{"formula": "Hg4Se3Te", "sg": "Cm", "xc": "r²SCAN", "GH [GPa]": 12.70, "modulus of elasticity (Hill average) [GPa]": 34.78, "Hill-averaged Poisson ratio": 0.369, "polycrystalline longitudinal sound velocity [km s⁻¹]": 2.796, "transverse acoustic velocity vT in polycrystalline form [km s⁻¹]": 1.275, "Debye temperature from elastic wave velocities [K]": 136.2}
{"formula": "monoclinic ordered PbZr0.5Ti0.5O3", "sg": "Pm", "xc": "GGA-PBEsol", "static dielectric constant ε0": 30.1, "experiment": "PbZr0.5Ti0.5O3 (alloy): static permittivity 1800"}
{"formula": "orthorhombic barium tantalum oxide (Ba2Ta2O7)", "sg": "Imma", "case": "[001]–[010] shear strain: +1.2%", "xc": "GGA-PBEsol", "E_strain [meV per atom]": 0.643, "shear stress [GPa]": 1.174}
{"formula": "monoclinic In2AlP2Sb", "sg": "Cm", "xc": "GGA-PBEsol", "electron effective mass [m0]": 0.06}